| Formula | System | Functional | Remark | Result |
|---|---|---|---|---|
| Zn2SnO4 (P4122) with Si at 3.12% of the Zn positions and a dopant density of 7.7×10^20 cm^-3 | ordered array of neutral impurities, 4 nearest-neighbor O, pure host's r2SCAN lattice, local symmetry 2, spin-orbit coupling neglected | LAK on r²SCAN geometries | not checked against measurements; another form is close in energy, and other methods may prefer it | band velocity at E_F normalised to the undoped value after correction for band folding by the dopant array 0.99; spectral weight of the unfolded band at the Fermi surface 95 %; relative Si weight in the band's Fermi-surface states 0.6 %; band weight on replaced host atom (undoped, at FS) 1.0 % |
| attack of aqueous F⁻, accompanied by NH4⁺, on SiGe (modeled by the Ge(OH)3-SiH3 cluster) with rupture of the Ge–Si bond | 3 extra explicit H2O, [preassociated etchant] = 1 M, associative mechanism | ωB97M-V/SMD//B3LYP-D4 | this method missed its lab check | ΔE_elec of the reactant complex vs. separated reactants -52.4 kJ mol⁻¹; electronic energy of transition state 1 (germanium–fluorine bond formation) referenced to the infinitely separated reactants -39.4 kJ mol⁻¹; ΔE_el(separated reactants → intermediate adduct) -49.2 kJ mol⁻¹; ΔE(TS2, Ge–Si cleavage + H transfer) vs. separated reactants 98.4 kJ mol⁻¹; electronic energy change from the isolated reactants to the product complex -68.3 kJ mol⁻¹ |
| wet-etch step in which water, with the help of H3PO4(aq), cleaves the Si-O bond of Si(OH)3-OB(OH)2 (model cluster for borosilicate glass) | associative pathway, 3 additional explicit waters, etchant concentration 1 mol/L | ωB97M-V/C-PCM//B3LYP-D4 | this method missed its lab check | ΔG_PC relative to isolated reactants (T = 25 °C) 17.3 kJ mol⁻¹ |
| cleavage of the Mo–O bond by H3PO4 in water for the MoO2(OH)-OMoO2OH cluster model of MoO3 | no added explicit waters, c(etchant) = 1 mol dm⁻³, path starting with coordination of the new group to the metal | r²SCAN-D4/SMD//B3LYP-D4 | this method missed its lab check; includes the metal's uptake of water; the metal may hold too few waters; forms with a further bridge, which can be much lower, were left out | Gibbs free energy of association of the separated reactants into the reactant complex at 25 °C -5.9 kJ mol⁻¹; first transition-state free energy referenced to the reactants at infinite separation (molybdenum–oxygen bond formation, 25 °C) 0.3 kJ mol⁻¹; relative free energy ΔG of IM1 at 25 °C (bond still intact, new ligand other than water at the metal centre, separated reactants taken as zero) -9.7 kJ mol⁻¹; free energy of the hydrogen-transfer transition state TS2 with respect to the isolated reactants at 25 °C 18.1 kJ mol⁻¹; Gibbs free energy change at 25 °C from the separated reactants to the second intermediate, with the bond intact and a new non-water ligand on the metal center 18.9 kJ mol⁻¹; ΔG(TS3, Mo–O cleavage) vs. separated reactants at 25 °C 25.3 kJ mol⁻¹ |